DFT results

Ru_Al at the Σ5 (210)[001] STGB in L1₂ Al₃Sc, solute coverage of one atom per 1.12 nm²
functional: GGA-PBEsol
remark: not checked against measurements
segregation energy at the most stable site, relative to a substitutional site in bulk Al₃Sc (negative = favorable segregation): -0.88 eV